{"formula": "RhAl", "sg": "Pm-3m", "case": "Mo migration by the vacancy mechanism, on Al's site, paired with a vacancy of Al", "xc": "PBEsol on r2SCAN geometries", "remark": "the same calculation in r2SCAN missed its lab check", "activation energy of diffusion at a fixed vacancy concentration [eV]": 2.98}
{"formula": "amorphous 4:1:1 indium-gallium-zinc oxide", "case": "O vacancy holding one H (charge 0; as H on metal; the missing O was bonded to 3 In; nearest metals Ga at 2.0 Å, In at 2.3 Å, In at 2.3 Å, In at 2.6 Å and In at 3.7 Å)", "xc": "LAK on r2SCAN geometries", "remark": "not checked against measurements; a learned potential made the glass; the structure isn't a minimum in HSE06; it may ionize in a larger cell; this form is never the stable one in HSE06", "standard deviation of the whole ESR pattern from In, Ga and H hyperfine splittings [mT]": 89.8, "standard deviation of the whole ESR pattern from In, Ga and H hyperfine splittings (without the nucleus that adds most) [mT]": 18.9, "participation ratio of the spin (as a share of a cell of about 170 atoms)": 0.037}
{"formula": "aluminium nitride (AlN)", "sg": "P63mc", "case": "ordered O-for-N substitution (1 per 8 N sites), wurtzite structure, neutral Al8N7O cell of symmetry P1, in tension along [0001], other stresses relaxed", "xc": "DFT (r2SCAN)", "remark": "not checked against measurements; the cell distorts with no load, and only one orientation of that was followed; a metastable form, as the cell has a lower one with no load; earlier instabilities weren't tested; the crystal gives way abruptly", "ideal tensile strength (first peak of the true stress) [GPa]": 36.4, "engineering tensile strain at the peak stress [%]": 13.6}
{"formula": "reaction Al(Me-amd)* → Al* + Me-amd* on Al/Cu-terminated θ-CuAl2(101)", "case": "Me-amd: N,N'-dimethylacetamidinate", "xc": "rev-vdW-DF2", "Al-N distance in the transition state (breaking bond) [Å]": 2.39, "magnitude of the transition state's imaginary frequency (rigid slab) [cm-1]": 75, "net Bader charge on the adsorbate in the transition state [e]": -0.61, "zero-point correction to the forward barrier [eV]": -0.02}
{"formula": "Ge(111):H (1 H per top Ge)", "case": "etch step (*Ge)SiH2(OH) → *GeH + SiH(OH)(g) (SiH(OH) leaving), 1.25 nm² cell", "xc": "RPBE//r2SCAN+rVV10", "remark": "r2SCAN+rVV10 missed its lab check on barriers; the saddle covers only part of the step", "activation barrier [eV]": 1.98, "overall barrier (largest rise from any state to a later one, desorption included) [eV]": 1.98}
{"formula": "hexagonal titanium (Ti)", "sg": "P63/mmc", "case": "(11-27)-oriented surface, unreconstructed, vicinal to (0001)", "xc": "DFT (PBEsol)", "remark": "not checked against measurements", "surface energy [J/m²]": 2.29, "experiment": "Ti (phase not stated): mean surface energy 1.69 J/m² (at the melting point)"}
{"formula": "F diffusion along the Σ11 (332)[1-10] symmetric tilt grain boundary in bcc W", "xc": "DFT (r2SCAN)", "remark": "this method missed its lab check", "segregation energy from its most stable site in bulk W (negative if bound) [eV]": -3.09}
{"formula": "monoclinic indium gallium zinc oxide (InGaZnO4)", "sg": "P2/m", "case": "manganese atom occupying a gallium lattice site, Ga and Zn ordered in rows, charge -1, spin 5/2, about Cs symmetry", "xc": "hybrid DFT (HSE06)", "net spin on all the Ga atoms [electrons]": 0.01, "net spin on all the In atoms [electrons]": 0.01, "net spin on all the Mn atoms [electrons]": 4.63, "net spin on all the O atoms [electrons]": 0.33, "net spin on all the Zn atoms [electrons]": 0.02}
{"formula": "unsupported 6-cation-layer slab model of the rutile (P42/mnm) GeO2 (101) surface", "case": "2×1 cell, with 2 HF taken up on each face per 46 Å² cell", "xc": "one-shot HSE06 on r2SCAN+rVV10 orbitals and geometries", "remark": "not checked against measurements; sensitive to the arrangement of H; the k-mesh can miss a band edge", "ionisation energy (mean of both faces) [eV]": 9.06, "electron affinity (mean of both faces) [eV]": 5.44, "calculated band gap (counting any surface states) [eV]": 3.62}
{"formula": "Nb3 cluster on freestanding monolayer MoS2 with one in 16 top S atoms missing", "case": "lowest form found, unreacted with the surface", "xc": "DFT (PBEsol)", "remark": "the same calculation in r2SCAN+rVV10 missed its lab check; rests on an intact structure that is metastable against reacting with the surface; the program warned about an electronic state; the flat form isn't level", "binding energy per atom against free atoms (positive if bound) [eV]": 5.70}
{"formula": "clean NiAl(110) surface", "case": "ordered monolayer of the sulfonic acid C6H6O3S (R-SO3H → RSO3* + ½ H2, R = phenyl)", "xc": "r2SCAN+rVV10 on rev-vdW-DF2 geometries", "remark": "this kind of calculation missed its lab check", "packing density with the lowest energy per molecule (out of 3.46 and 4.33) [molecules/nm²]": 3.46}
{"formula": "gaseous TiCl2(OEt)", "case": "name: dichloro(ethoxo)titanium", "xc": "binary-encounter-Bethe (BEB) theory on Hartree-Fock orbitals with an ωB97M-V threshold", "remark": "not checked against measurements", "electron-impact ionization rate coefficient (Maxwellian electrons, kT = 2 eV) [m³/s]": 2.6e-16, "electron-impact ionization rate coefficient (Maxwellian electrons, kT = 3 eV) [m³/s]": 2.4e-15, "electron-impact ionization rate coefficient (Maxwellian electrons, kT = 5 eV) [m³/s]": 1.8e-14}
{"formula": "an O vacancy with added N near the interface of amorphous Al2O3 on ZnO(11-20)", "case": "0.5 Å into the ZnO from interface 1", "xc": "hybrid DFT (HSE06)", "remark": "one site in one model; a metastable level; the defect moves or rebonds away from this site; includes a wider rearrangement of the stack; an unsure charge correction; its depth differs with its charge; this method missed its lab check", "transition level above valence band of ZnO (+4/+3) [eV]": 0.33}
{"formula": "decomposition of adsorbed CH3OH to adsorbed CH3 and adsorbed OH on Ir(211) with 12.8 preadsorbed F atoms per nm²", "case": "1.09 nm² cell", "xc": "RPBE//rev-vdW-DF2", "remark": "the barrier may be far too high, as the path may not begin at the reactant's lowest pose; any barrier to entering the layer is left out", "energy of the transition state relative to the gas-phase reactant [eV]": 1.27}
{"formula": "amorphous InGaO_x (In/Ga = 1/5)", "case": "14 O atoms (those within 4 Å of the defect) at an O vacancy (charge +2; the missing O was bonded to 3 Ga; nearest metals Ga at 2.1 Å, Ga at 2.3 Å, Ga at 2.7 Å, Ga at 2.7 Å and Ga at 3.8 Å)", "xc": "DFT (r2SCAN)", "remark": "not checked against measurements; a learned potential made the glass; without the cell's charged background, about 0.2 eV higher per unit of positive charge", "mean initial-state O 1s binding-energy shift (relative to the same atoms without the defect) [eV]": 0.43}
{"formula": "monoclinic zirconium(IV) oxide", "sg": "P21/c", "case": "fluorine atom occupying an oxygen lattice site complexed with a calcium atom occupying a zirconium lattice site, charge 0, spin 1/2, on the O site with 3 Zr at a mean 2.09 Å, about C1 symmetry, nucleus: Zr with 7 O at 2.04 to 2.35 Å, 2.06 Å from the atom with the most spin", "xc": "r2SCAN on HSE06 geometries", "remark": "this charge is never the stable one", "quadrupole coupling eQVzz/h of ⁹¹Zr [MHz]": 25.6, "net spin on the atom (in its Voronoi cell) [electrons]": -0.016}
{"formula": "SiO2 on (110)-oriented Si0.75Ge0.25 strained to match the silicon lattice", "case": "Si atom (bonded to 1 P at 2.34 Å, 2 Si at 2.35 to 2.36 Å and 1 Ge at 2.45 Å; bonded to the added P; 0.8 Å into the Si0.75Ge0.25 from the interface) at a Si dangling bond (backed by two O and one Si) with P in place of the Si (charge 0; 1.5 Å into the amorphous SiO2 from the interface) in a stack", "xc": "PBEsol ΔSCF on HSE06 geometries", "remark": "atoms' shifts narrowly missed their lab check; one small model of the interface; the frozen core made Si's shifts 12% too large in test molecules", "core-level Si 2p binding-energy shift (relative to the same atom without the defect) [eV]": 0.07, "initial-state part of the Si 2p shift (relative to the same atom without the defect) [eV]": 0.13, "final-state (screening) part of the Si 2p shift (relative to the same atom without the defect) [eV]": -0.06}
{"formula": "the reaction Rh(Me-amd)(CO)2* → Rh(Me-amd)(CO)* + CO* on Rh(111) precovered with 10.2 H per nm²", "case": "1.57 nm² cell, Me-amd: N,N'-dimethylacetamidinate", "xc": "optB88-vdW//rev-vdW-DF2", "remark": "the same calculation in rev-vdW-DF2 missed its lab check on clean surfaces' barriers", "energy of the transition state relative to the gas-phase reactant [eV]": -3.14, "energy of the transition state less that on the clean surface, both relative to the gas [eV]": 0.16}
{"formula": "β-gallium sesquioxide", "sg": "C2/m", "case": "nickel atom occupying a gallium lattice site, octahedral Ga site, charge +1", "xc": "DFT (PBEsol)", "distance from Ni to O (the nearest O) [Å]": 1.88, "stretching force constant between Ni and O (the nearest O) [eV/Å²]": 8.2, "distance from Ni to O (the 2nd to 4th nearest O) [Å]": 1.90, "stretching force constant between Ni and O (the 2nd to 4th nearest O) [eV/Å²]": 7.0, "distance from Ni to O (the 5th to 6th nearest O) [Å]": 1.94, "stretching force constant between Ni and O (the 5th to 6th nearest O) [eV/Å²]": 5.0}
{"formula": "Mo", "sg": "Im-3m", "case": "randomly placed Cl atoms on Mo sites, 6.0 per 100 lattice sites, atoms at rest, averaged over directions", "xc": "PBEsol + Kubo-Greenwood", "residual resistivity [μΩ cm]": 50.7, "residual resistivity per defect concentration [μΩ cm per % of sites]": 8.5}
{"formula": "amorphous 5:1:3 indium-gallium-zinc oxide", "case": "O atom (bonded to 2 In and 2 Zn; 3.34 Å from the defect) at an O vacancy with one H 3.0 Å away (charge -1; as H on metal; the missing O was bonded to 1 Ga and 2 Zn; the metals nearest to the vacant site are Ga at 1.6 Å, Zn at 1.7 Å, Zn at 2.0 Å, Zn at 3.0 Å and Zn at 3.2 Å)", "xc": "LAK on r2SCAN geometries", "remark": "such values missed their lab check; a learned potential made the glass; it may ionize in a larger cell; metals trap two of the electrons, and in HSE06 such forms are almost never as stable as charge +1; the sign means little, as η is near 1", "quadrupole coupling C_Q of ¹⁷O [MHz]": -1.54}
{"formula": "OH⁻ attack on a Ge(SiH3)(OH)2-SiH3 cluster representing SiGe with Ge–Si bond rupture in aqueous medium", "case": "no further explicit waters, etchant at 1 mol/L, associative path", "xc": "ωB97M-V/SMD//B3LYP-D4", "remark": "this method missed its lab check; with so few waters the barrier may be far off; ωB97M-V's barriers for Ge and SiGe are far above those from measured etch rates", "Gibbs energy barrier at 25 °C (largest rise from the reactants or any minimum reached first) [kJ/mol]": 51.8, "log10 of the Eyring rate per bond in s⁻¹ (25 °C, 1 mol/L of etchant)": 3.7, "log10 of the second-order Eyring rate constant per bond in L mol⁻¹ s⁻¹ (25 °C, dilute limit)": 8.1}
{"formula": "cubic carbon (C)", "sg": "Fd-3m", "case": "substitutional platinum dopant, charge -2, spin 1, about C3v symmetry, nucleus: C with 4 C at 1.51 to 1.55 Å, 4.01 Å from the atom with the most spin, mean of 3 alike", "xc": "DD-PBE0 on HSE06 geometries", "remark": "the ground state is unsure", "isotropic ¹³C hyperfine coupling a [MHz]": 9.46, "axial ¹³C hyperfine coupling b (A∥ = a + 2b) [MHz]": 0.83, "net spin on the atom (in its Voronoi cell) [electrons]": 0.014}
{"formula": "4H-carborundum", "sg": "P63mc", "case": "fluorine interstitial complexed with a boron atom occupying a carbon lattice site, 4H polytype, charge +2, on the C site with 4 Si at 1.89 Å, atom: Si with 3 C at 1.82 to 1.83 Å and 1 F at 1.85 Å, 1.9 Å from the defect", "xc": "PBEsol ΔSCF on r2SCAN geometries", "remark": "such values missed their lab check; the frozen core may make Si's shifts 10 to 20% too large", "core-level Si 2p binding-energy shift (relative to the same site in the perfect crystal) [eV]": 1.78, "core-level Si 2p binding-energy shift (relative to the mean over Si's sites in the perfect crystal) [eV]": 1.80}